Simulation summary

compound	space group	functional	result
LaPd8In2	C2/m	DFT (r2SCAN)	states at the Fermi level 0.39 per eV per atom
aluminum chromium tantalum oxide AlCrTaO6	P42nm, tetragonal	r2SCAN+U	other spins edge below the valence band top 0.19 eV; other spins edge above the conduction band bottom 1.77 eV
Ni-Cu compound NiCu3	I4/mmm, tetragonal	DFT (r2SCAN)	resistivity times mean free path along worst axis 14.3 ×10⁻¹⁶ Ω m²
yttrium bismuth sulfide Y3Bi2S	P-3m1, trigonal	r2SCAN+rVV10	states at the Fermi level 0.30 per eV per atom